Calculations on the (110) surface of InLiO in P4/mmm (10.4 Å film) with WC yield a N(E) within ~0.2 eV of EF of 0.146 states/eV per atom.
Calculations on Ga-site Hg in rhombohedral Cu1 Ga1 S2 in R-3m, No. 166 (1 in 7) with DFT-r2SCAN yield a N(E) within ~0.4 eV of EF of 0.354 states/eV per atom.
Calculations on a neutral Ge interstitial in Ge7C in P-3m1 (48-atom cell) with GFN1-xTB (tight binding) yield a N(E) within ~0.4 eV of EF of 0.212 states/eV per atom.
With PBEsol+D3, we obtain for the neutral C self-interstitial in monoclinic C6 Si5 Sn1 in C2, No. 5 (36-atom cell) a total spin moment per cell of 1.998 μ_B and a maximum atom-resolved spin moment of 0.245 μ_B.
Calculations on Zn substituting for Ga in Ti5Ga3 in P63/mcm (8.33% Zn) with DFT-PBEsol yield a lattice constant a of 7.541 Å, a c-axis lattice parameter of 5.219 Å, an average of the 11 shortest interatomic distances from the doping site of 2.761 Å and a volume change per atom of -0.160 %.
With DFT (LDA), we obtain for orthorhombic Al2 As1 Ga3 Sb4(100) in Imm2, No. 44 (4.3 Å film) (remark: doubtful: it includes the strain energy of another functional's geometry) a surface energy of 0.61 J/m².
With SevenNet-0 (machine-learned potential), we obtain for tetragonal ordered Sc0.8Al0.2N in I4/mmm, No. 139 a G_Hill of 115.8 GPa, a Young's modulus E in the Hill approximation of 291.2 GPa, an elastic stiffness c11 of 371.9 GPa, an elastic stiffness c12 of 118.2 GPa, an elastic stiffness c13 of 126.1 GPa and an elastic stiffness c33 of 317.5 GPa.
Calculations on tetragonal Hf1 O2 in P42/nmc, No. 137 with rev-vdW-DF2 yield a calculated band gap of 4.51 eV. Experiment gives Hf1 O2 (phase not stated) a band gap of 5.6 eV.
Calculations on scheelite-type HfGeO4 with HSE06@PBE yield a calculated band gap of 6.24 eV.
With GFN1-xTB (tight binding), we obtain for C-site B (site 3 of 6) in trigonal C6 Nb1 Si5 in P3m1, No. 156 (4.17% B) a N(E) within ~0.4 eV of EF of 0.287 states/eV per atom.
Calculations on tetragonal Hf2 O8 Sn1 Zr1 in I-42m, No. 121 with DFT-PBE yield a directional harmonic mean hole mass ⟨1/mh*⟩⁻¹ of 1.583 mₑ and a highest zone-center phonon frequency of the computed cell of 689.0 cm⁻¹.
With DFT-PBEsol, we obtain for the (100) surface of PdSe2 in Pa-3 (9.3 Å film) an average nearest-neighbor distance ⟨dNN⟩ of 2.453 Å, a film thickness measured between the outermost atomic centers of 7.706 Å and a shortest interatomic distance d_min of 2.391 Å.
Calculations on orthorhombic Au1 La2 Pt1 in Amm2, No. 38 with DFT-PBEsol yield a N(E) within ~0.4 eV of EF of 0.775 states/eV per atom.
With PBE+D4, we obtain for the (11-20) surface of BaSrNF in R3m (3.8 Å film) (remark: doubtful: it includes the strain energy of another functional's geometry) a surface energy of 0.57 J/m².
With HSE06@PBE, we obtain for a (11-20)-oriented surface of akimotoite (MgSiO3) (9.6 Å film) an ionization potential (IP) of 8.06 eV.
Calculations on monoclinic Fe1 Ni1(100) in C2/m, No. 12 (4.1 Å film) with DFT (LDA) yield a net magnetization of 1.78 μB/atom.